{"formula": "Co at the Σ5 (310)[001] symmetric tilt grain boundary in fcc Cu", "case": "one solute atom per 0.81 nm²", "xc": "RPBE", "remark": "only its sign in r2SCAN was checked against measurements", "Rice-Wang change in the work of separation per solute atom (negative if embrittling) (solute left where the cleavage finds it) [eV]": 0.23}
{"formula": "copper at the Σ11 (332)[1-10] symmetric tilt boundary of body-centered cubic Mo", "case": "one solute atom per 0.93 nm²", "xc": "PBEsol", "remark": "only its sign in r2SCAN was checked against measurements", "Rice-Wang change in the work of separation per solute atom (negative if embrittling) (solute at its most stable site on either fracture surface) [eV]": -0.43}